DFT results

We ran DFT-r2SCAN on SrPtSn$_2$Ge (I4mm) (lattice parameters set to SrNiSn$_2$Ge values) and found that its elastic stiffness constant C$_{33}$ is 155.1 GPa, its elastic stiffness constant C$_{44}$ is 40.63 GPa, its Poisson's ratio from the Hill-averaged bulk and shear moduli is 0.338, its polycrystalline longitudinal sound velocity is 4.192 km s⁻¹, its isotropic aggregate V$_S$ is 2.075 km s⁻¹ and its Debye temperature from elastic constants is 245.3 K.
We ran DFT-PBEsol on Cr$_4$Co$_2$CAs (P-3m1) and found that its elastic stiffness constant C$_{33}$ is 420.1 GPa, its elastic stiffness constant C$_{44}$ is 96.62 GPa, its Poisson's ratio from the Hill-averaged bulk and shear moduli is 0.342, its polycrystalline longitudinal sound velocity is 6.563 km s⁻¹, its isotropic aggregate V$_S$ is 3.219 km s⁻¹ and its Debye temperature from elastic constants is 486.4 K.
When BaAu$_2$Si (P6$_3$/mmc) (lattice parameters set to BaNi$_2$Si values) is calculated with DFT-PBEsol, the elastic stiffness constant C$_{33}$ is 182.7 GPa, the elastic stiffness constant C$_{44}$ is 53.28 GPa, the Poisson's ratio from the Hill-averaged bulk and shear moduli is 0.387, the polycrystalline longitudinal sound velocity is 4.377 km s⁻¹, the isotropic aggregate V$_S$ is 1.881 km s⁻¹ and the Debye temperature from elastic constants is 236.3 K.
When YPdAl$_5$ (P4/mmm) is calculated with DFT-HSE06, the elastic stiffness constant C$_{33}$ is 204.7 GPa, the elastic stiffness constant C$_{44}$ is 58.93 GPa, the Poisson's ratio from the Hill-averaged bulk and shear moduli is 0.218, the polycrystalline longitudinal sound velocity is 6.531 km s⁻¹, the isotropic aggregate V$_S$ is 3.922 km s⁻¹ and the Debye temperature from elastic constants is 491.1 K.
We ran r²SCAN+rVV10 on SnBr$_2$ (P-3m1) (lattice parameters set to GeBr$_2$ values) and found that its elastic stiffness constant C$_{33}$ is 58.17 GPa, its elastic stiffness constant C$_{44}$ is 18.24 GPa and its Poisson's ratio from the Hill-averaged bulk and shear moduli is 0.363.
When Sc4AgCu2Zn (R-3m) is calculated with DFT-HSE06, the elastic stiffness constant C$_{33}$ is 158.7 GPa, the elastic stiffness constant C$_{44}$ is 39.40 GPa, the Poisson's ratio from the Hill-averaged bulk and shear moduli is 0.281, the polycrystalline longitudinal sound velocity is 5.145 km s⁻¹, the isotropic aggregate V$_S$ is 2.840 km s⁻¹ and the Debye temperature from elastic constants is 356.1 K.
We ran DFT (LDA) on In2GaPBi2 (I-4m2) and found that its elastic stiffness constant C$_{33}$ is 71.36 GPa, its elastic stiffness constant C$_{44}$ is 29.15 GPa, its Poisson's ratio from the Hill-averaged bulk and shear moduli is 0.302, its polycrystalline longitudinal sound velocity is 3.430 km s⁻¹, its isotropic aggregate V$_S$ is 1.826 km s⁻¹ and its Debye temperature from elastic constants is 194.7 K.
When YAgO$_2$ (R-3m) is calculated with DFT-r2SCAN, the elastic stiffness constant C$_{33}$ is 265.8 GPa, the elastic stiffness constant C$_{44}$ is 9.39 GPa and the Poisson's ratio from the Hill-averaged bulk and shear moduli is 0.378.
We ran rVV10 on MoTi2SnS8 (P3m1) and found that its elastic stiffness constant C$_{33}$ is 45.16 GPa, its elastic stiffness constant C$_{44}$ is 7.17 GPa and its Poisson's ratio from the Hill-averaged bulk and shear moduli is 0.273.
We ran DFT-PBEsol on Ti$_2$VMo$_2$ (R-3m) and found that its elastic stiffness constant C$_{33}$ is 278.6 GPa, its elastic stiffness constant C$_{44}$ is 64.51 GPa, its Poisson's ratio from the Hill-averaged bulk and shear moduli is 0.367, its polycrystalline longitudinal sound velocity is 5.829 km s⁻¹, its isotropic aggregate V$_S$ is 2.668 km s⁻¹ and its Debye temperature from elastic constants is 363.2 K.
We ran DFT-r2SCAN on Ta$_5$CoSi$_2$ (P-4m2) and found that its elastic stiffness constant C$_{33}$ is 454.1 GPa, its elastic stiffness constant C$_{44}$ is 49.40 GPa, its Poisson's ratio from the Hill-averaged bulk and shear moduli is 0.322, its polycrystalline longitudinal sound velocity is 4.912 km s⁻¹, its isotropic aggregate V$_S$ is 2.516 km s⁻¹ and its Debye temperature from elastic constants is 335.8 K.
When TaAlSi (P3$_1$12) is calculated with DFT-HSE06, the elastic stiffness constant C$_{33}$ is 419.5 GPa, the elastic stiffness constant C$_{44}$ is 80.83 GPa, the Poisson's ratio from the Hill-averaged bulk and shear moduli is 0.232, the polycrystalline longitudinal sound velocity is 6.107 km s⁻¹, the isotropic aggregate V$_S$ is 3.608 km s⁻¹ and the Debye temperature from elastic constants is 478.2 K.